According to optB88-vdW on rev-vdW-DF2 geometries, an ordered monolayer of the alcohol C12H26O (R-OH → RO* + ½ H2, R = dodecyl) on clean cobalt (0001) surface (3.81 molecules/nm², 1 per cell) (remark: not checked against measurements; uncertain by about 0.2 μB) has a m<sub>spin</sub>(coated FM slab) − m<sub>spin</sub>(uncoated FM slab) of 0.0 μB per molecule.
At the r2SCAN+rVV10 on rev-vdW-DF2 geometries level, an ordered monolayer of the phosphonic acid C11H26NO3P (R-PO(OH)2 → RPO3H* + ½ H2, R = 11-aminoundecyl) on bare Ni(111) (4.81 molecules per nm², 1 per cell) (remark: not checked against measurements; uncertain by about 0.2 μB) shows a m<sub>spin</sub>(coated FM slab) − m<sub>spin</sub>(uncoated FM slab) of 0.1 μB per molecule.